formula & space group & functional & fully spin-polarised energy range at the top of the valence band [eV] & absolute difference between majority- and minority-spin CBM energies [eV] \\
\hline
KNaMoF6 & P-31c, trigonal & r2SCAN+U & 3.08 & 1.07 \\
CaLa2CoO6 & P21/c & r2SCAN+U & 0.21 & 0.00 \\
Mn3Cr3W2O16 & P1, triclinic & r2SCAN+U & 1.64 & 0.77 \\
K2UBr5 & Pnma, orthorhombic & r2SCAN+U & 2.09 & 0.71 \\
CoSeO4·5H2O & P-1 & r2SCAN+U+rVV10 & 0.35 & 0.07 \\
Ce(H2PO2)3·H2O & P-1, triclinic & r2SCAN+rVV10 & 3.48 & 0.85 \\
K2YbMoO4(PO4) & Ibca, orthorhombic & r2SCAN & 0.25 & 3.05 \\
UTa3O10 & Fddd, orthorhombic & r2SCAN+U & 1.21 & 0.30 \\